Compound	Symmetry	Case	lab value	Method	Remark	Result
ordered Hf₀.₅Zr₀.₅Se₂	P2₁/m	nanosheet, N = 2 layers	-	LDA	-	cleavage energy Ecl 0.32 J m⁻²
Na₄Ag₃AuTe₂Se₂	Fmm2	-	-	PET-MAD-S 1.6 (machine-learned potential)	-	highest phonon frequency at q = 0 for the cell used in the calculation 166.4 cm⁻¹
Cd₃HgZnSe₅	Cm	neutral Vac_Cd (site 2 of 4), 40-atom simulation cell, with respect to the elemental phases	-	r2SCAN	-	E_f 3.46 eV
ordered Mg₀.₅Zn₀.₅Cl₂	C2/m	nanosheet, N = 2 layers	-	PBE+D3(BJ)	-	cleavage energy Ecl 0.21 J m⁻²
PbC2O4	P-1	sheet, 2 layers	-	r2SCAN+rVV10	-	calculated electronic band gap 3.23 eV
HfTa₂ZrSi₄	Pmm2	neutral Hf_Ta (site 1 of 2), 32 atoms per supercell	-	r2SCAN	-	average displacement of first-nearest-neighbor atoms away from the defect site 0.041 angstrom; displacement d_max of the most displaced host atom 0.117 angstrom
InGaAlAs₃(010) slab	Imm2	film 10.3 angstroms in thickness	-	PBE0@PBE	-	calculated Eg^dir 2.352 eV
In2CO	R3m	-	-	PBEsol	doubtful: it includes the strain energy of another functional's geometry	formation enthalpy -0.07 eV atom⁻¹
Sc₄C₃N	Pm3̄m	-	-	PBEsol	-	density of states within about 0.4 eV of the Fermi energy 0.570 states/eV per atom
HfWO₄(010) slab	Cmmm	film 13.9 angstroms in thickness	-	LDA	-	work function φ 4.16 eV
ordered Cd₀.₅Zn₀.₅O	Cmmm	-	-	MACE-MPA-0 (machine-learned potential)	-	incompressibility 101 GPa
Y₃AlN₄	P4̄3m	-	-	PBEsol	-	formation enthalpy -1.41 eV atom⁻¹
WReSe₄	Cm	-	-	PBE+SOC	-	density of states within about 0.2 eV of the Fermi energy 0.386 states/eV per atom
CsLiH₄SO₅	Cm	neutral Vac_H (site 2 of 3), 24-atom simulation cell, with respect to the elemental phases	-	PBE	-	E_f 2.70 eV
HfO₂(001) slab	Pbca	film 10.2 angstroms in thickness	HfO2 (phase not stated): electron affinity 2.7 eV	PBE	-	electron affinity χ 3.53 eV
Ti₄CSe	F222	-	-	SCAN	-	density of states within about 0.4 eV of the Fermi energy 0.793 states/eV per atom
FeSi-type OsSi	-	neutral Si_Os, 32 atoms per supercell	-	PBE	-	average displacement of first-nearest-neighbor atoms away from the defect site -0.063 angstrom; displacement d_max of the most displaced host atom 0.210 angstrom
InGaSSe	P63mc	sheet, 2 layers	-	HSE06@PBE	doubtful	electron affinity χ 4.41 eV
InGaAl2N4	I-4	(100) surface, 4.5 Å film	-	PBE0@PBE	-	calculated electronic band gap 2.50 eV
CoNiGeSi	Pmc2₁	-	-	PBE	-	density of states within about 0.2 eV of the Fermi energy 0.367 states/eV per atom
GaB5Sb2As4	Cm	-	-	r2SCAN	-	formation enthalpy 0.13 eV atom⁻¹
TaSiC2	P63mc	neutral Li interstitial, 32-atom cell	-	rSCAN	-	density of states within about 0.4 eV of the Fermi energy 0.327 states/eV per atom
WMo₂S₄Te₂	-	nanosheet	-	PBE+rVV10L	-	electron affinity χ 3.70 eV
ordered MoGe₀.₅Si₁.₅(010) slab	Amm2	film 6.8 angstroms in thickness	-	PBEsol	-	density of states within about 0.2 eV of the Fermi energy 0.635 states/eV per atom
ordered Cd₀.₅Hg₀.₅Se	P4̄m2	Al_Hg, 12.5% Al-doped, under +0.5% (001) epitaxial strain	-	PBE	-	lattice parameter along the a axis 4.435 angstrom; lattice constant c 6.140 angstrom; mean dopant-site bond length (CN = 4) 2.462 angstrom; change in cell volume per atom -0.668 %
Fe2P-type Pd₂Si(101̄0) slab	-	film 17.0 angstroms in thickness	Pd2Si (P-62m): work function 5.1 eV	PBE	-	work function φ 4.67 eV
4H-SiC	-	P_C (site 1 of 2), site fraction 1/16	-	PBEsol	doubtful	substitution energy 2.61 eV
ordered AlP₀.₈As₀.₂	I4̄	neutral Vac_As, 40-atom simulation cell, with respect to the elemental phases	-	MACE-MPA-0+D3(BJ) (machine-learned potential)	-	E_f 3.37 eV
MgCd3O4	P-43m	-	-	MACE-MPA-0 (machine-learned potential)	-	highest phonon frequency at q = 0 for the cell used in the calculation 477.9 cm⁻¹; alloy formation enthalpy from the F4̄3m parent compounds CdO and MgO -0.595 meV per atom
ordered Sn₀.₅Ge₀.₅	Pmma	-	-	r2SCAN	-	density of states within about 0.4 eV of the Fermi energy 0.077 states/eV per atom
Sn₄GeS₃Te₂	Cm	neutral Vac_Sn (site 3 of 4), 30 atoms per supercell	-	PBEsol	-	average displacement of first-nearest-neighbor atoms away from the defect site 0.169 angstrom; displacement d_max of the most displaced host atom 0.193 angstrom
NaKHCl	I-4m2	-	-	RPBE	-	calculated electronic band gap 3.70 eV